Simulation summary

harmonic transition-state theory on RPBE//rev-vdW-DF2 run on reaction MoCp(CO)2(NO)* → Mo(CO)2(NO)* + (Cp)* on Mo(321) precovered with 10.8 O per nm², surface cell area 1.67 nm² (remark: the surface itself rearranges; the layer rearranges into a higher form than its reference, and a lower one may exist; only an estimate, as no saddle converged; may be too fast, as any rise to the separated fragments isn't counted) finished: log10(kf/s⁻¹) at 200 °C = -8.8, log10(kf/s⁻¹) at 300 °C = -4.9, log10(kf/s⁻¹) at 400 °C = -2.1, log10 of the reactive uptake coefficient at 300 °C, excluding site blocking by the layer = -27.0
RPBE at r²SCAN's lattice run on MgO (Fm-3m), B on Mg's site next to Ti on Mg's site, charge +1, C1 symmetry, local vibrational mode: the highest of 4, mainly a stretch of O-B (remark: its lab check passed, but had no case like this) finished: ω_harm = 1146 cm^-1